Task: estimate the SevenNet-0 (machine-learned potential) result for Sc₃GaInN₅ (Imm2) (remark: doubtful: the cell and its end members may not have kept one structure).
Answer: energy of mixing from Sc4InN5 and Ga4InN5 in the Immm structure -1.273 meV/atom

Q: What does PET-OMat-S (machine-learned potential) give for Mg2Cd3Se2S3 (Cm)?
A: The volume is 26.3 Å³/atom.

Task: estimate the BEEF-vdW result for VMn₂ (I4/mmm).
Answer: lowest optical phonon at the zone centre (negative if imaginary) 181.4 cm⁻¹

Q: What does r2SCAN meta-GGA give for cesium hexachlororuthenate (Fm3̄m)?
A: The volume is 30.3 Å³/atom.